r2SCAN gives a (101̄1) thin film of Fe₃GeSn (about 8 Å thick (on the ordered crystal's own axes), with Co for the outermost Fe) a theoretical band gap of 0.0 eV.

HSEsol predicts that a (010)-oriented InN₆Sc₂Y₃ surface (Cmmm, #65) (7.1 Å film) has a theoretical band gap of 2.2 eV.

HISS predicts that a (112̄0)-oriented AlO₃Sn surface (P3̄1m, #162) (5.0 Å film) has a theoretical band gap of 4.6 eV.

HSE06 predicts that a (101̄1)-oriented Ni₆W₇ surface (R3̄m, #166) (12.2 Å film) has a theoretical band gap of 0.0 eV.